Calculations on Br$_2$Mg$_2$Se (space group P-3m1) with r2SCAN+rVV10 yield a CBM effective mass of 0.43 mₑ.
Calculations on Ge$_2$SiZr$_6$ (space group P-62m) with DFT-r2SCAN yield a Re(ε) at 633 nm of -4.0 and an optical dielectric constant (imaginary part, 633 nm) of 23.
With r2SCAN+rVV10 shifted to the HSE06 gap, we obtain for Cl$_5$Cs$_2$FPb$_2$ (space group Amm2) a refractive index for 589 nm light polarised parallel to the a-axis of 2.05, a refractive index n$_b$ at 589 nm of 1.87 and a refractive index n in the crystallographic c direction at λ = 589 nm of 2.02.
With DFT-r2SCAN, we obtain for the Y-Mg-Ag-Al compound Y$_3$Mg$_3$Ag$_2$Al (space group P-62m) an interband ε$_2$ at 3 eV of 7.5 and an interband ε$_2$ at 5 eV of 6.1.
With DFT-r2SCAN, we obtain for the La-Zn-Sn compound La$_5$Zn$_2$Sn (space group I4/mcm) a site-projected magnetic moment of Zn of 0.09 Bohr magnetons.
With DFT-r2SCAN, we obtain for silver beryllium fluoride (Ag$_4$BeF$_6$) (space group Cc) a minimum beryllium–fluorine bond distance d$_{min}$ of 1.54 Å and a minimum silver–fluorine bond distance d$_{min}$ of 2.20 Å.
With DFT-r2SCAN, we obtain for the 119Sn Mössbauer spectrum of In-Ga-Sn compound InGa$_6$Sn (space group Amm2) a Sn Mössbauer isomer shift with respect to CaSnO$_3$ or SnO$_2$ of 2.38 mm/s, a quadrupolar splitting for Sn of 0.80 mm/s, a principal EFG component V$_{zz}$ at the Sn site of -9.56 ×10²¹ V/m² and an asymmetry parameter of the electric field gradient at Sn of 0.15.
Calculations on La$_2$S$_2$Te (space group Immm) with DFT-HSE06 yield a calculated band gap of 2.73 eV.
Calculations on ordered Cd$_{0.5}$Zn$_{0.5}$Se (space group P3m1) with r2SCAN+rVV10 yield a B/G of 3.02, a longitudinal speed of sound of 3.92 km s⁻¹, a shear-wave speed c$_s$ of 1.88 km s⁻¹, an average sound speed v$_{avg}$ of 2.11 km s⁻¹, a Θ$_D$ of 214 K and a minimum lattice thermal conductivity κ$_{min}$ of 0.50 W m-1 K-1.
With DFT-r2SCAN, we obtain for the Hf-Mn-Al compound Hf$_2$Mn$_2$Al (space group P4/mbm) a principal EFG component V$_{zz}$ at the Hf site of 10.2 ×10²¹ V/m², an asymmetry parameter of the electric field gradient at Hf of 0.92, an abs(C$_Q$) for Hf of 835 MHz, a highest NQR transition frequency for Hf of 163 MHz, a principal EFG component V$_{zz}$ at the Mn site of 2.28 ×10²¹ V/m² and an asymmetry parameter of the electric field gradient at Mn of 0.27.
Calculations on strontium iron plutonium nitride (SrFePuN$_3$) (space group P2$_1$/m) with DFT-r2SCAN yield an E above hull of 38 meV/atom, a cohesive energy of the solid of 4.93 eV/atom, a crystallographic density D$_x$ of 7.45 g/cm3 and an E$_{form}$ (SOC) of -0.952 eV/atom.
With r2SCAN+U, we obtain for Na3Ni2SnO6 (space group P-1) an E above hull of 11 meV/atom, a crystallographic density D$_x$ of 5.17 g/cm3 and an E$_{form}$ (SOC) of -1.646 eV/atom.
With r2SCAN+U+rVV10, we obtain for silver iron bromide (AgFeBr$_4$) (space group P-42c) a minimum iron–bromine bond distance d$_{min}$ of 2.36 Å and a minimum silver–bromine bond distance d$_{min}$ of 2.65 Å.
Calculations on barium zirconium sulfide (Ba$_3$Zr$_2$S$_6$) (space group R-3c) with DFT-HSE06 yield a calculated band gap of 0.00 eV.
Calculations on GST-427 (space group R-3m) with DFT-HSE06 yield a calculated E$_g$^dir of 0.54 eV, a calculated band gap with SOC of 0.28 eV and a calculated lowest direct bandgap including spin-orbit interaction of 0.28 eV.
With DFT-r2SCAN, we obtain for Sr2Pt3O8 (space group C2/m) an average volume per atom of 14.1 Å³ per atom.